DFT results

* P21/c monoclinic phase of Hf0.5Zr0.5O2 with Si dopants occupying 6.25% of cation sites, clamped to the polar phase's (111) plane at -2% biaxial strain, in its own lowest orientation, one quasi-random Hf15Zr15Si2O64 cell: DFT (r2SCAN) (remark: not checked against measurements; the monoclinic phase is strongly distorted) relative energy (polar Pca2_1 film = 0) -39.2 meV per formula unit
* loss of one H atom from adsorbed NH3 to the N/Ti-terminated TiN(100) surface, leaving NH2* and H*: rev-vdW-DF2 d(N–H) at the transition state for the bond being cleaved 1.51 Å, ν‡ (magnitude of the imaginary frequency, fixed slab) 634 cm^-1, Q_ads^TS (Bader, net) -0.13 e, ZPE difference between transition state and initial state -0.17 eV